DFT results

Formula & Symmetry & Method & Remark & Mixing energy relative to RbLi$_{2}$BiCl$_{6}$ and RbLi$_{2}$BiBr$_{6}$ in the R$\bar{3}$ structure [meV/atom] \\
\hline
RbLi2BiBr3Cl3 & P1 & DFT-LDA & doubtful: it includes the strain energy of another functional's geometry & -0.827 \\